Computed values

When an O atom (bonded to 2 In and 3 Zn; 2.81 Å from the defect) at interstitial H (charge -1; as H on metal; nearest metals Zn at 1.5 Å, In at 2.2 Å, Zn at 2.5 Å, In at 2.6 Å and Zn at 2.8 Å) in a-In-Zn-O (cation ratio In:Zn = 1:2) is calculated with DFT (r2SCAN) (remark: not checked against measurements; a learned potential made the glass; usually not the lowest form at this charge; includes a lasting rearrangement of the glass; without the cell's charged background, about 0.2 eV higher per unit of positive charge; with the core hole its sign may differ), the initial-state O 1s core-level shift (CLS) from the mean O binding energy in the defect-free film is 0.07 eV and the O 1s binding energy shift in the initial-state approximation, relative to the same atom without the defect is 0.05 eV.

When an O atom (bonded to 1 Ga and 3 Zn; 3.51 Å from the defect) at an O vacancy (charge 0; the missing O was bonded to 1 Ga and 2 Zn; nearest metals Ga at 1.6 Å, Zn at 1.7 Å, Zn at 2.4 Å, Zn at 2.8 Å and Zn at 2.8 Å) in a-Ga-Zn-O (cation ratio Ga:Zn = 1:5) is calculated with DFT (r2SCAN) (remark: not checked against measurements; a learned potential made the glass; with the core hole its sign may differ), the initial-state O 1s core-level shift (CLS) from the mean O binding energy in the defect-free film is 0.75 eV and the O 1s binding energy shift in the initial-state approximation, relative to the same atom without the defect is 0.21 eV.

We ran DFT (r2SCAN) on an O atom (bonded to 3 In and 1 Ga; 2.74 Å from the defect) at an O vacancy holding one H (charge +1; as H on metal; the missing O was bonded to 3 In and 1 Ga; nearest metals Ga at 1.9 Å, In at 2.2 Å, In at 2.5 Å, In at 2.8 Å and In at 3.2 Å) in a-In-Ga-O (cation ratio In:Ga = 1:1) (remark: not checked against measurements; a learned potential made the glass; without the cell's charged background, about 0.2 eV higher per unit of positive charge; with the core hole its sign may differ) and found that its initial-state O 1s core-level shift (CLS) from the mean O binding energy in the defect-free film is 0.77 eV and its O 1s binding energy shift in the initial-state approximation, relative to the same atom without the defect is 0.29 eV.

We ran DFT (r2SCAN) on an O atom (bonded to 2 In and 2 Zn; 3.82 Å from the defect) at interstitial H (charge -1; as a hydroxyl; nearest metals Zn at 2.4 Å, Zn at 2.6 Å, Zn at 2.7 Å, Zn at 2.7 Å and Zn at 2.9 Å) in a-In-Zn-O (cation ratio In:Zn = 1:1) (remark: not checked against measurements; a learned potential made the glass; it may ionize in a larger cell; metals trap two of the electrons, and in HSE06 such forms are almost never as stable as charge +1; includes a lasting rearrangement of the glass; without the cell's charged background, about 0.2 eV higher per unit of positive charge; with the core hole its sign may differ) and found that its initial-state O 1s core-level shift (CLS) from the mean O binding energy in the defect-free film is -0.07 eV and its O 1s binding energy shift in the initial-state approximation, relative to the same atom without the defect is -0.22 eV.